{"compound": "PtCuAl6", "space_group": "P4/mmm", "method": "EAM (force field)", "isotropic shear modulus μ (Hill approximation) [GPa]": 46.33, "Young's modulus E in the Hill approximation [GPa]": 120.6, "elastic stiffness coefficient c11 [GPa]": 168.6, "elastic stiffness coefficient c12 [GPa]": 53.23, "elastic stiffness coefficient c13 [GPa]": 79.71, "elastic stiffness coefficient c33 [GPa]": 147.0}
{"compound": "TaTi2W3C3", "space_group": "P3m1", "method": "r²SCAN", "heat of formation [eV per atom]": -0.5}
{"compound": "TiAu₅", "space_group": "Cmmm, No. 65", "system": "under 20 GPa", "method": "CHGNet 0.3.0 (machine-learned potential)", "remark": "without LO-TO splitting", "ω_max(Γ) [cm^-1]": 186}
{"compound": "Pb3Ga3Ge2SbO14", "space_group": "P321", "method": "DD-r²SCANH+SOC", "theoretical band gap [eV]": 4.5}
{"compound": "Mg₃PI₃", "space_group": "Pm, No. 6", "method": "PBEsol+D3(BJ)", "effective mass of electrons [m₀]": 0.22}
{"compound": "Sr3S2Se", "space_group": "P-3m1", "method": "PBEsol", "effective mass of electrons [m₀]": 0.39}
{"compound": "ZrTi₂Pt₃GeSi₂", "space_group": "Cm, No. 8", "method": "optB88-vdW", "remark": "doubtful: it includes the strain energy of another functional's geometry", "mixing energy relative to Ti₃Pt₃GeSi₂ and Zr₃Pt₃GeSi₂ in the Imm2 structure [meV per atom]": 9.653}
{"compound": "Ge₃Si₂C", "space_group": "I-4m2, No. 119", "method": "PBEsol", "elastic stiffness coefficient c33 [GPa]": 171.4, "elastic stiffness coefficient c44 [GPa]": 77.54, "isotropic Poisson ratio (VRH)": 0.234, "empirical-model Hv [GPa]": 9.595, "longitudinal wave velocity of the polycrystalline aggregate [km s⁻¹]": 6.430, "speed of sound (shear waves, polycrystal) [km s⁻¹]": 3.789}
{"compound": "GaAlSe₃", "space_group": "R3c, No. 161", "system": "at the lattice parameters of GaAlS₃", "method": "HSE06", "theoretical Eg (direct) [eV]": 2.240}
{"compound": "antifluorite Rh₂As", "method": "PBEsol", "atomic volume [Å³ per atom]": 15}
{"compound": "Ba₂Ag₂S₂Se", "space_group": "C2/m, No. 12", "system": "+3% biaxial strain in (001), no Poisson relaxation", "method": "HSE06", "lowest zone-centre optic mode frequency (negative when imaginary) [cm^-1]": 39.05}
{"compound": "Zn₂HgAsI₃", "space_group": "Pm, No. 6", "method": "HSE06", "theoretical band gap [eV]": 1.6}
{"compound": "Bi₂Sb₂S₃Te₃", "space_group": "R-3m, No. 166", "method": "LDA", "heat of formation [eV per atom]": -0.2}
{"compound": "Cr₂MoSi", "space_group": "Ama2, No. 40", "method": "HSE12s+SOC", "mean density of states in a window of roughly ±0.4 eV centred on EF [states/eV per atom]": 0.444, "mixing energy relative to Mo₃Si and Cr₃Si in the Pm-3n structure [meV per atom]": 59.57}
{"compound": "BSi₂P", "space_group": "I-42d, No. 122", "system": "uniaxial [100] strain of +2.4%", "method": "r²SCAN50", "theoretical Eg (direct) [eV]": 2.819}
{"compound": "CsTaO3", "space_group": "Cmmm", "method": "HSE03", "theoretical band gap [eV]": 3.1}